First-principles data

When Hf3ZrCN3 in R3m is calculated with DFT (PBEsol), the density of states within about 0.2 eV of the Fermi level is 0.291 states/eV per atom.
When a 2D sheet of ZrSnSe4 (in the TiSnSe4 lattice) is calculated with r2SCAN meta-GGA, the density of states within about 0.2 eV of the Fermi level is 0.159 states/eV per atom.